Calculated properties

| Compound | Theory | Valence offset (film less substrate) [eV] | Conduction offset (film less substrate) [eV] |
|---|---|---|---|
| Pm-3m RbCaF3(110) on Fm-3m CaF2(110) | r2SCAN+rVV10 with HSE06 band edges | 0.311 | -0.465 |
| cubic LaN (100)/cubic SiGe (110) heterointerface, fit 2 | r2SCAN+rVV10 with HSE06 band edges | -0.873 | -1.24 |
| cubic ZnS (100)/orthorhombic Sr₂Ge (001) heterointerface | r2SCAN+rVV10 with HSE06 band edges | -1.76 | 0.864 |
| tetragonal Ba₂ZrO₄ (001)/hexagonal WSe₂ (0001) heterointerface | r2SCAN+rVV10 with HSE06 band edges | -0.0513 | 3.14 |